First-principles data

Cd3F2Br4 in #139, under 1.5 GPa pressure by PBE (remark: doubtful) => shortest distance from Cd to its first shell of neighbours 2.137 Å
TaW2 in #69, -2% [100] uniaxial strain by EAM (force field) => volume 16.3 Å³ per atom
InScGaAlO6 in #146, +0.75% [0001] uniaxial strain by MACE-MPA-0 (machine-learned potential) => energy relative to the unstrained cell 0.459 meV/atom, uniaxial stress, positive in tension 1.821 GPa
Pb2HgSeTe2 in P3m1 by rSCAN => hole mass (harmonic mean over directions) 0.216 m_e